tantalum oxide (Ta2O5) in Pmmn, -0.75% uniaxial strain along [001] | GGA-PBEsol | distance from Ta to its farthest first-shell neighbor 2.198 Å | mean transverse normal strain 0.062 %
LaTaSe4 in Cmc21 | r²SCAN | distance from Ta to its farthest first-shell neighbor 2.827 Å
intermetallic TaW in Cmmm, +1.2% biaxial strain in the (001) plane | GGA-PBEsol | distance from Ta to its farthest first-shell neighbor 2.821 Å | ε⊥ (normal to the (001) plane) -1.271 %
scandium tantalum oxide (ScTaO4) in P21, +4.5% biaxial strain in the (100) plane | GGA-PBEsol | distance from Ta to its farthest first-shell neighbor 2.275 Å | ε⊥ (normal to the (100) plane) -3.022 %
tantalum chromium carbide (Ta2CrC3) in Immm | GGA-PBEsol | distance from Ta to its farthest first-shell neighbor 2.229 Å
intermetallic Ta2Mo2Co11Ni in Amm2, -0.75% biaxial strain in the (001) plane | GGA-PBEsol | distance from Ta to its farthest first-shell neighbor 2.547 Å | ε⊥ (normal to the (001) plane) 0.592 %
tantalum tungsten molybdenum sulfide (Ta2WMoS8) in Pmm2 | PBE+D3(BJ) | distance from Ta to its farthest first-shell neighbor 2.463 Å
TaRe in Cmmm, -0.5% uniaxial strain along [010] | DFT-LDA | distance from Ta to its farthest first-shell neighbor 2.740 Å | mean transverse normal strain 0.144 %
tantalum niobium nitride (Ta2NbN3) in Imm2, -1.2% biaxial strain in the (001) plane | r²SCAN | distance from Ta to its farthest first-shell neighbor 2.161 Å | ε⊥ (normal to the (001) plane) 0.837 %
TaTiRu2Rh2Co2 in Pmmm, -2.4% biaxial strain in the (001) plane | GGA-PBEsol | distance from Ta to its farthest first-shell neighbor 2.688 Å | ε⊥ (normal to the (001) plane) 2.706 %
intermetallic Mg2ScTa in Pmm2, +1% biaxial strain in the (001) plane | GGA-PBEsol | distance from Ta to its farthest first-shell neighbor 3.169 Å | ε⊥ (normal to the (001) plane) -1.021 %
TaVCN in Pmm2, -0.75% uniaxial strain along [100] | r²SCAN | distance from Ta to its farthest first-shell neighbor 2.236 Å | mean transverse normal strain 0.128 %